DFT results

orthorhombic C1 Gd1 Os2 P1 [Cmcm] by HSE06 → computed band gap 0.0 eV
cubic Au4 Ca1 Pd1 [F-43m] by HSE06 → computed band gap 0.0 eV